Calculations on an O atom (bonded to 3 In and 1 Zn; 3.86 Å from the defect) at interstitial H (charge -1; as a hydroxyl; nearest metals Zn at 2.2 Å, In at 2.4 Å, In at 2.6 Å, In at 2.7 Å and Ga at 3.0 Å) in amorphous In-Ga-Zn oxide (In:Ga:Zn = 3:1:2) with HSE06 on r2SCAN geometries (remark: such values missed their lab check; a learned potential made the glass; metals trap two of the electrons, and in HSE06 such forms are almost never as stable as charge +1) yield a C_Q (e²qQ/h) of ¹⁷O of 3.65 MHz.

Calculations on an O atom (bonded to 1 In and 3 Zn at 1.96 to 2.11 Å) in amorphous InGaZnO4 (cooled at 3 K/ps) (defect-free, quenched sample 3) with LAK on r2SCAN geometries (remark: such values missed their lab check; a learned potential made the glass) yield a C_Q (e²qQ/h) of ¹⁷O of -2.76 MHz.